Computed values

r2SCAN predicts that Remeika phase Sn13Ir4Nd3 (Pm-3n) has a 5d-projected electron count per Nd site in the occupied bands of 2.3, a barycentre of the filled part of the Nd 5d band referenced to the Fermi energy of -2.91 eV, a 5d-projected electron count per Ir site in the occupied bands of 8.2, a barycentre of the filled part of the Ir 5d band referenced to the Fermi energy of -3.14 eV, a 5s-projected electron count per Sn site in the occupied bands of 1.5 and a barycentre of the filled part of the Sn 5s band referenced to the Fermi energy of -7.48 eV.
r2SCAN+U gives tetragonal AlNiMg30O32 (P4/mmm) a 3d-projected electron count per Ni site in the occupied bands of 8.9, an occupied Ni 3d band center relative to the valence band maximum of -1.88 eV, a 3p-projected electron count per Al site in the occupied bands of 0.7, an occupied Al 3p band center relative to the valence band maximum of -8.01 eV, a 2p-projected electron count per O site in the occupied bands of 5.5 and an occupied O 2p band center relative to the valence band maximum of -6.17 eV.